1. InGaZnO4 in the amorphous state, In atom (bonded to 4 O; 3.01 Å from the defect) at an O vacancy (charge +2; the missing O was bonded to 2 In and 1 Zn; nearest metals In at 2.2 Å, Ga at 2.4 Å, Zn at 2.7 Å, Ga at 3.0 Å and In at 3.0 Å): HSE06 on r²SCAN geometries (remark: such values missed their lab check, which had only other elements; a learned potential made the glass) indium-115 quadrupolar coupling C_Q 446 MHz